formula  space group  functional  remark  total magnetic moment per atom [Bohr magnetons per atom]
potassium iron oxide KFeO2  Pna2_1  r²SCAN+U  -  0.00
Ca2Nd2Cu3O8  I4/mmm  r²SCANh  4f moments left out  0.00
francium manganese chloride Fr4MnCl6  R-3c  r²SCAN+U+rVV10  the magnetic order is undecided  0.00
platinum gold zirconium oxide Pt2Au2ZrO5  Pm  DFT (r2SCAN)  -  0.00
At3Ga  C2/m  r²SCAN+rVV10  -  0.00
copper titanium oxide CuTiO2  Pmma  r²SCAN+U  -  0.00
FeHMnO3  Pnnm  r²SCAN+U+rVV10  -  0.00
cadmium iron telluride CdFe2Te4  Pmn2_1  DFT (r2SCAN)  -  0.00
titanium vanadium sulfide Ti2V3S6  R-3  DFT (r2SCAN)  -  0.00
CeCoNP  P4/nmm  r²SCAN+rVV10  -  0.00
GeO2Sr  P1  DFT (r2SCAN)  -  0.00
lithium barium gallium antimonide LiBa4GaSb4  Pban  r²SCAN+rVV10  -  0.00
CuSnP  Pnma  HSE06+D3  -  0.00
BeGe2P2  P222  r²SCAN+rVV10  -  0.00
N3PZn2  Cc  DFT (r2SCAN)  -  0.00
cobalt palladium telluride Co3Pd9Te8  C2  DFT (r2SCAN)  -  0.00
Ni-Pd compound NiPd3  P6_3/mmc  DFT (r2SCAN)  -  0.53
titanium vanadium selenide TiV2Se3  P6_3/mmc  r²SCAN+rVV10  -  0.00
Hf2Ta4W6Si  R-3m  DFT (r2SCAN)  -  0.00
molybdenum nitride Mo3N4  P4/mmm  DFT (r2SCAN)  -  0.00
mercury tin arsenide HgSnAs2  I-42d  r²SCAN+rVV10  -  0.00
Cu5V2O9  P-6m2  r²SCAN+U  the magnetic order is undecided  0.00
nickel indium oxide NiIn3O6  Ibca  r²SCAN+U  -  0.10
Ca-Zn-Sn compound CaZnSn2  R3m  DFT (r2SCAN)  -  0.00